With DFT-r2SCAN, we obtain for the (111) Ti₅NbNi₄ surface in #83 (NM calculation) a work function of 3.7 eV.